DFT results

compound & system & functional & remark & min. N-Si bond distance [Å] & longest N–Si bond length [Å] & interatomic distance of the N-Pt bond (substrate to adsorbate) [Å] \\
\hline
bare β-Si3N4(0001) & surface N atom (bonded to 2 Si, and to Pt of the adsorbate; 0.3 Å below the adsorbate-free surface's top heavy atom) beside reacted Pt(MeCp)Me3 (split into C9H15Pt (on N and Si) and H (on N)), coverage 0.67 per nm² & r²SCAN+rVV10 & the surface is metastable, as it has a lower form; other products may be lower & 1.67 & 1.69 & 2.16 \\